{"formula": "Pb6SeSTe4", "sg": "C2/m", "xc": "DFT (LDA)", "highest phonon frequency at q = 0 for the cell used in the calculation [cm-1]": 169.0, "Pb3SeTe2–Pb3STe2 mixing energy (P-3m1 endmembers as reference) [meV atom⁻¹]": 0.901}
{"formula": "Cs2MgPbS4", "sg": "I-42m", "xc": "SevenNet-l3i5 (machine-learned potential)", "highest phonon frequency at q = 0 for the cell used in the calculation [cm-1]": 312.8}
{"formula": "ordered Sn0.5Si0.5O2", "sg": "P6_3", "xc": "optB88-vdW", "highest phonon frequency at q = 0 for the cell used in the calculation [cm-1]": 1108}
{"formula": "CuAg2", "sg": "Fmmm", "xc": "MACE-MPA-0 (machine-learned potential)", "remark": "doubtful: the cells may differ in a second way, such as a distortion that only some of them made, so their differences needn't come from the stated change", "highest phonon frequency at q = 0 for the cell used in the calculation [cm-1]": 169.1}
{"formula": "Ba4P2S", "sg": "Cmce", "xc": "hybrid DFT (HSE06)", "highest phonon frequency at q = 0 for the cell used in the calculation [cm-1]": 288.6}
{"formula": "PbSeS", "sg": "Pmn2_1", "xc": "PET-OMat-S (machine-learned potential)", "highest phonon frequency at q = 0 for the cell used in the calculation [cm-1]": 363.3}
{"formula": "BaCd2N2", "sg": "P-3m1", "xc": "DFT (PBEsol)", "remark": "doubtful: it relaxed to a cell whose proportions differ from the given one's by over 8%", "highest phonon frequency at q = 0 for the cell used in the calculation [cm-1]": 439.4}
{"formula": "TaAsO5", "sg": "P4/nmm", "xc": "DFT (r2SCAN)", "highest phonon frequency at q = 0 for the cell used in the calculation [cm-1]": 1017}
{"formula": "La3PS2", "sg": "C2/m", "xc": "PET-OMAD-S (machine-learned potential)", "highest phonon frequency at q = 0 for the cell used in the calculation [cm-1]": 261.5}
{"formula": "ScZrAg4", "sg": "P4/mmm", "xc": "PET-OMat-S (machine-learned potential)", "highest phonon frequency at q = 0 for the cell used in the calculation [cm-1]": 216.5}
{"formula": "SrGa2S4", "sg": "I422", "xc": "DFT (LDA)", "highest phonon frequency at q = 0 for the cell used in the calculation [cm-1]": 412.2}
{"formula": "ordered Sc0.25In0.25Al0.25Ga0.25N", "sg": "Cm", "xc": "PET-OMat-S (machine-learned potential)", "highest phonon frequency at q = 0 for the cell used in the calculation [cm-1]": 634.4}
{"formula": "AlCl3", "sg": "R-3c", "xc": "hybrid DFT (HSE06)", "highest phonon frequency at q = 0 for the cell used in the calculation [cm-1]": 365.6}